First-principles data

- HgReO3 (Pm-3m): r2SCAN meta-GGA isotropic Poisson ratio (VRH) 0.353, longitudinal sound velocity v_l (polycrystalline) 5.331 km s⁻¹, transverse acoustic velocity v_T in polycrystalline form 2.539 km s⁻¹, Debye characteristic temperature from elastic data 371.6 K
- NaCu2 (Fd-3m), neutral copper vacancy, supercell size: 48 atoms: DFT-LDA N(E) within ~0.4 eV of E_F 0.263 states/eV per atom
- Mg2CdZnS2O2 (Pm), N substituting for O (next to 2 Mg), 25% N: WC total spin magnetic moment of the cell 1 Bohr magnetons, largest local magnetic moment (spin contribution) 0.238 Bohr magnetons
- MgSn5O6 (Pmm2), free-standing 2D crystal, N = 2 layers: rVV10 (remark: doubtful) ionization potential (IP) 4.83 eV
- 1T-titanium(IV) selenide, free-standing 2D crystal, N = 5 layers: r²SCAN+rVV10 work function φ 5.51 eV
- TiCl3, sheet: DFT-LDA work function φ 5.37 eV
- MoMn (Cmmm): DFT (PBEsol) magnetic moment 0.72 μB per atom
- BaAgO2, (001) film, about 9 Å thick (on the ordered crystal's own axes), with Mg for the outermost Ba: DFT (PBE) ionization potential (IP) 5.09 eV
- Sn3GeHf2N8 (Pm): HSE06@PBE computed energy gap 1.82 eV
- Hf3TiO8 (Fmm2), tantalum replacing hafnium (8-fold site), 1 in every 6 substituted: DFT (PBE) lattice parameter along the a axis 7.283 Å, unit-cell parameter b 6.972 Å, unit-cell parameter c 10.42 Å, average of the 8 shortest interatomic distances from the doping site 2.136 Å, atomic volume change ΔΩ/Ω_0 -1.049 %
- W3GeSi5 (Cm), neutral silicon vacancy (site 1 of 5), supercell size: 27 atoms: DFT (PBE) mean outward displacement of first-shell atoms from the defect site -0.025 Å, maximum host-atom displacement 0.125 Å
- palladium diarsenide (I4/mmm), free-standing 2D crystal, N = 5 layers: PBE+D3(BJ) (remark: doubtful) work function φ 3.99 eV